First-principles data

We ran rev-vdW-DF2 on bilayer HfSe₂ stacked AbC AcB with one layer rotated in plane by 180° (notation starts at the bottom, capitals mark anions, charge added by symmetric dual gating, carriers thermalized at 300 K, structure kept fixed) (remark: not checked against measurements) and found that its share of the carriers on layer 1 from the bottom with 0.3×10¹³ electrons per cm² is 0.15, its share of the carriers on layer 2 from the bottom with 0.3×10¹³ electrons per cm² is 0.85, its share of the carriers on layer 1 from the bottom with 1×10¹³ electrons per cm² is 0.27, its share of the carriers on layer 2 from the bottom with 1×10¹³ electrons per cm² is 0.73, its share of the carriers on layer 1 from the bottom with 3×10¹³ electrons per cm² is 0.40 and its share of the carriers on layer 2 from the bottom with 3×10¹³ electrons per cm² is 0.60.
We ran r2SCAN+rVV10 on an R-type WS₂/MoS₂ heterobilayer (WS₂ on top) with AbA CaC stacking (planes listed from the bottom, A/B/C for anions, layers strained to share one in-plane unit cell, doped via symmetric top and back gates, Fermi-Dirac smearing of 300 K, atomic coordinates frozen) (remark: not checked against measurements) and found that its share of the carriers on layer 1 from the bottom with 0.3×10¹³ electrons per cm² is 1, its share of the carriers on layer 2 from the bottom with 0.3×10¹³ electrons per cm² is 0.00, its share of the carriers on layer 1 from the bottom with 1×10¹³ electrons per cm² is 1, its share of the carriers on layer 2 from the bottom with 1×10¹³ electrons per cm² is 0.00, its share of the carriers on layer 1 from the bottom with 3×10¹³ electrons per cm² is 0.89 and its share of the carriers on layer 2 from the bottom with 3×10¹³ electrons per cm² is 0.11.